Simulation summary

compound, symmetry, case, theory, remark, defect formation energy [eV]
CoPt9Sn2, P4/mmm, "neutral Pt-on-Sn antisite, 24-atom cell, from the pure elements", GGA-PBEsol, not the ground state, 1.68
HfSn3SSe7, P3m1, "neutral Se vacancy (site 4 of 7), 36-atom cell, from the pure elements", r²SCAN+D3(BJ), -, 1.54
trigonal Pt₃Se₈Sn, P3̄m1, "neutral point defect Pt_{Se} (site 1 of 4), 36-atom simulation cell, with respect to the elemental phases", optB88-vdW, doubtful: it includes the strain energy of another functional's geometry, 0.96
triclinic Hf₂S₁₀SnZr₂, P1̄, "neutral point defect Vac_{S} (next to 2 Hf and 1 Zr), 30-atom simulation cell, with respect to the elemental phases", BEEF-vdW, doubtful: it includes the strain energy of another functional's geometry, 2.92
trigonal CdS₂TeZn₂, P3m1, "neutral point defect Vac_{Zn} (next to 3 S and 1 Te), 24-atom simulation cell, with respect to the elemental phases", LDA, doubtful: it includes the strain energy of another functional's geometry, 2.76
tetragonal Ge₂RhSiSr, I4mm, "neutral point defect Rhᵢ, 25-atom simulation cell, with respect to the elemental phases", r²SCAN, -, 0.84
AsNbO4, P-1, "neutral Nb-on-As antisite, 36-atom cell, from the pure elements", SOGGA, doubtful: it includes the strain energy of another functional's geometry, -0.63
tetragonal AsLa₈Si₅, I4̄, "neutral point defect Bᵢ, 28-atom simulation cell, with respect to the elemental phases", r²SCAN+SOC, doubtful: it includes the strain energy of another functional's geometry, 0.63
trigonal Pb₂S₃Se₃Sn₄, P3m1, "neutral point defect S_{Sn} (site 4 of 4), 36-atom simulation cell, with respect to the elemental phases", SOGGA, doubtful: it includes the strain energy of another functional's geometry, 1.84
cubic Al₇Au, Fm3̄m, "neutral point defect Vac_{Au}, 64-atom supercell, Au-rich conditions", PET-OMat-S (machine-learned potential), -, 1.14
triclinic Al₄Mg₅Zn₄, P1̄, "neutral point defect Zn_{Mg} (4-fold site), 26-atom simulation cell, with respect to the elemental phases", SOGGA, doubtful: it includes the strain energy of another functional's geometry, 0.07
rhombohedral AuBiMg₂Pd₄, R3̄m, "neutral point defect Vac_{Au}, 32-atom simulation cell, with respect to the elemental phases", r²SCAN+SOC, -, 1.69
LiH3N3C3O3Cl, R3m, "neutral O vacancy, 28-atom cell, from the pure elements", HSE, -, 4.31
monoclinic Al₂N₆Sc₃Y, C2/m, "neutral point defect Vac_{Sc} (site 1 of 2), 36-atom simulation cell, with respect to the elemental phases", GGA-PBEsol, -, 9.65
monoclinic Mg₂S₄SeZn₃, Cm, "neutral point defect Vac_{S} (site 4 of 4), 30-atom simulation cell, with respect to the elemental phases", LDA, doubtful: it includes the strain energy of another functional's geometry, 4.42
monoclinic AgCd₃PS₆, Cc, "neutral point defect Cdᵢ, 44-atom simulation cell, with respect to the elemental phases", r²SCAN+D4, -, 0.99
tetragonal Ca₆O₈Ru, I4/mmm, "neutral point defect Ru_{Ca}, 30-atom simulation cell, with respect to the elemental phases", GGA-PBEsol, -, 6.14
orthorhombic AlLiO₆Si₂, C222, "neutral point defect Vac_{O} (3-fold site), 40-atom simulation cell, with respect to the elemental phases", SevenNet-l3i5 (machine-learned potential), -, 6.03
tetragonal Co₅VZn₂, I4/mmm, "neutral point defect Va_{Co} (next to 6 Co, 2 V and 4 Zn), 32-atom simulation cell, with respect to the elemental phases", PET-OMat-S (machine-learned potential), -, 1.31
trigonal Pt₂Se₄Te₂Zr, P3m1, "neutral point defect Se_{Te} (next to 3 Pt), 36-atom simulation cell, with respect to the elemental phases", HSE06+D3(BJ), doubtful: it includes the strain energy of another functional's geometry, 0.08
orthorhombic OPScSr, Pmc2₁, "neutral point defect Vac_{Sr}, 32-atom simulation cell, with respect to the elemental phases", MACE-MPA-0 (machine-learned potential), -, 3.77
cubic BaCa₃Pd, Pm3̄m, "neutral point defect Vac_{Ca}, 35-atom simulation cell, with respect to the elemental phases", r²SCAN, -, 1.36
trigonal S₅Se₅Sn₄V, P3m1, "neutral point defect Va_{Sn} (site 3 of 4), 45-atom simulation cell, with respect to the elemental phases", HSE06+D3(BJ), doubtful: it includes the strain energy of another functional's geometry, 5.97
Ta5Rh, Cmmm, "neutral Ta vacancy (next to 4 Rh and 4 Ta), 36-atom cell, Ta-rich", GGA-PBEsol, -, 3.08
orthorhombic K₂NbO₆Ta, Imm2, "neutral point defect Vac_{O} (site 2 of 3), 30-atom simulation cell, with respect to the elemental phases", r²SCAN, -, 6.23
hexagonal Be₂Ru, P6₃/mmc, "neutral point defect Vac_{Be} (site 1 of 2), 36-atom supercell, Be-rich conditions", HSE, doubtful: it includes the strain energy of another functional's geometry, 2.15
antiperovskite InLa₃O, -, "neutral point defect Vac_{O}, 40-atom simulation cell, with respect to the elemental phases", r²SCAN, -, 7.32
hexagonal CaPd₆Y, P6̄m2, "neutral point defect Ca_{Pd} (site 2 of 2), 24-atom simulation cell, with respect to the elemental phases", rVV10, doubtful: it includes the strain energy of another functional's geometry, 0.04
VTiTaO6, P42nm, "neutral O interstitial, 36-atom cell, from the pure elements", SCAN+rVV10, doubtful: it includes the strain energy of another functional's geometry, 1.23
Sr3Mn2O7, I4/mmm, "neutral O vacancy (site 3 of 3), 48-atom cell, from the pure elements", BEEF-vdW, not the ground state; doubtful: it includes the strain energy of another functional's geometry, 1.96
trigonal IrO₆RuSr, P312, "neutral point defect Krᵢ, 27-atom simulation cell, with respect to the elemental phases", r²SCAN, doubtful, 4.41
orthorhombic HfN₃Zr₅, Cmmm, "neutral point defect Vac_{Zr} (site 4 of 4), 36-atom simulation cell, with respect to the elemental phases", GGA-PBEsol, -, 4.21